According to DFT (r2SCAN), Ir2AuZn4 in Cmmm has an elastic tensor component C11 of 256 GPa, an elastic tensor component C12 of 133 GPa, an elastic tensor component C13 of 131 GPa, an elastic tensor component C22 of 288 GPa, an elastic tensor component C23 of 84.9 GPa and an elastic tensor component C33 of 267 GPa.